Calculated properties

HSE06 ΔSCF on r²SCAN geometries predicts that Ta on Hf's site next to Y on Hf's site in monoclinic HfO2 in P21/c (charge 0, atom: O with 1 Ta at 1.91 Å, 1 Hf at 2.16 Å and 1 Y at 2.22 Å, 1.9 Å from the defect) (remark: such values missed their lab check) has an O 1s XPS chemical shift vs. the equivalent site in the defect-free crystal of 0.12 eV and an O 1s core-level binding energy shift relative to the average over O sites in the perfect crystal of -0.14 eV.